| compound | space group | system | method | remark | result |
|---|---|---|---|---|---|
| Ag4Mn3O8 | P41212 | temperature: 300 | Boltzmann equation in PBEsol | without scattering by spins | mean κL at 300 K (BTE, PBEsol) 0.88 W/m·K; smallest eigenvalue of κ_lat (PBEsol, phonon BTE, T = 300 K) 0.85 W/m·K; ratio of highest to lowest directional lattice thermal conductivity at 300 K from the Boltzmann transport equation with PBEsol 1.06 |
| rhombohedral CuBeAlO₃ | R3m, #160 | temperature: 300, grain: 20 | Boltzmann equation in PBEsol | - | mean κL at 300 K (BTE, PBEsol) 69.01 W/m·K; smallest eigenvalue of κ_lat (PBEsol, phonon BTE, T = 300 K) 62.40 W/m·K; ratio of highest to lowest directional lattice thermal conductivity at 300 K from the Boltzmann transport equation with PBEsol 1.16; average phonon linewidth-to-frequency ratio at 300 K from the Boltzmann transport equation with PBEsol 1.17 %; ratio of off-diagonal to total phonon thermal conductivity at 300 K in a PBEsol BTE calculation 0.30 %; mean phonon thermal conductivity κph at 300 K and 20 nm grain size from the Boltzmann transport equation with PBEsol force constants 17.39 W/m·K |